Simulation summary

We ran HSE06 on r²SCAN geometries on an O atom (bonded to 2 In and 2 Zn; 3.28 Å from the defect) at interstitial H (charge +1; as a hydroxyl; nearest metals Zn at 2.4 Å, In at 2.5 Å, Zn at 2.8 Å, Zn at 2.9 Å and Ga at 3.2 Å) in reduced-density amorphous InGaZnO4 (ρ = 4.75 g cm⁻³) (remark: such values missed their lab check; a learned potential made the glass; includes a lasting rearrangement of the glass) and found that its quadrupole coupling C_Q of ¹⁷O is 2.16 MHz.